Computed values

DFT (PBEsol) run on CoNi2Sb8 [P-1, #2] finished: average DOS within approximately ±0.4 eV of the Fermi level = 0.483 states/eV per atom
DFT (PBEsol) run on Co2PdPtMn8 [C2/m] (remark: doubtful) finished: average DOS within approximately ±0.4 eV of the Fermi level = 1.049 states/eV per atom, spin polarization P close to the Fermi level = -0.51 %, largest local magnetic moment (spin contribution) = 2.200 μ_B
DFT-LDA run on Cu4Ge2SeSTe4 [Cm, #8] finished: average DOS within approximately ±0.4 eV of the Fermi level = 0.307 states/eV per atom
DFT-LDA run on In6O [R-3m] finished: average DOS within approximately ±0.4 eV of the Fermi level = 0.375 states/eV per atom
HISS+SOC run on HfMoZr4N6 [Pm, #6], under uniaxial strain of +1.2% in the [001] direction finished: average DOS within approximately ±0.4 eV of the Fermi level = 0.252 states/eV per atom
DFT (r2SCAN) run on Co6Zn3Al2Ga [Cmmm] finished: average DOS within approximately ±0.4 eV of the Fermi level = 0.617 states/eV per atom
DFT (r2SCAN) run on Ta3Pb [I-42m, #121], under biaxial strain of -1.5% in the (110) plane finished: average DOS within approximately ±0.4 eV of the Fermi level = 0.534 states/eV per atom, E_strain = 8.382 meV/atom, mean in-plane stress σ∥ (positive = tensile) = -4.556 GPa
TM run on Hf2Nb2WC5 [R3m, #160] finished: average DOS within approximately ±0.4 eV of the Fermi level = 0.290 states/eV per atom
DFT (r2SCAN) run on TaPt6Ga [P4/mmm, #123] finished: average DOS within approximately ±0.4 eV of the Fermi level = 0.283 states/eV per atom
DFT (r2SCAN) run on MnNi10 [C2/m] finished: average DOS within approximately ±0.4 eV of the Fermi level = 0.970 states/eV per atom, spin polarization P close to the Fermi level = -67.42 %, largest local magnetic moment (spin contribution) = 3.513 μ_B
DFT (r2SCAN) run on V2Pt2S6TeSe [Cm] finished: average DOS within approximately ±0.4 eV of the Fermi level = 0.265 states/eV per atom, spin polarization P close to the Fermi level = 55.00 %, largest local magnetic moment (spin contribution) = 1.233 μ_B
HSEsol run on RuCo2IrRh2Al6 [Pmm2, #25], Pmm2 chemical order, 17% hetero-pairs finished: average DOS within approximately ±0.4 eV of the Fermi level = 0.180 states/eV per atom, spin polarization P close to the Fermi level = -1.77 %, largest local magnetic moment (spin contribution) = 1.150 μ_B
DFT (r2SCAN) run on Sc6SnGeSe4 [C2/m] finished: average DOS within approximately ±0.4 eV of the Fermi level = 0.436 states/eV per atom
DFT (PBEsol) run on WS3 [P-421m, #113] finished: average DOS within approximately ±0.4 eV of the Fermi level = 0.602 states/eV per atom
DFT-LDA run on TaNb5C6 [R32, #155] finished: average DOS within approximately ±0.4 eV of the Fermi level = 0.431 states/eV per atom
HISS run on TaMoN2 [Pmm2], Pmm2 order with 33% unlike pairs finished: average DOS within approximately ±0.4 eV of the Fermi level = 0.335 states/eV per atom